Simulation summary

BiAsSe2Te, sheet, two layers, turned 180°, Te over Se
functional: PBE+D3(BJ)
remark: doubtful
ionization energy: 5.62 eV

WSeTe, sheet, two layers, parallel, Te over Se
functional: rev-vdW-DF2
remark: doubtful
E_vac − E_CBM: 4.67 eV

IrPd (Pmmn, No. 59), (2+2) SL
functional: GGA-PBE
remark: doubtful: it includes the strain energy of another functional's geometry
formation enthalpy: 0.10 eV/atom

VS2, sheet, two layers, turned 180°, S over S
functional: GGA-PBEsol
calculated band gap E_g: 0.00 eV

Na₄SiGeO₆ (Cm, No. 8), (1+1) SL
functional: GGA-PBE
remark: doubtful: it includes the strain energy of another functional's geometry
formation enthalpy: -2.01 eV/atom

NbCoPtAl (Pmmm, No. 47)
functional: DFT-LDA
calculated band gap E_g: 0.00 eV

SnC (P6₃mc, No. 186)
functional: GGA-PBE
cell parameter a: 3.594 Å
unit cell dimension c: 11.75 Å
mass density: 6.604 g cm⁻³
mean NN distance: 2.201 Å
mean interatomic distance between tin and its 4 nearest neighbouring atoms: 2.202 Å

GaSe, freestanding sheet, 2L, θ = 180°, Se-over-hollow registry
functional: PBE+D3(BJ)
binding energy per unit area between the two layers: 0.296 J/m²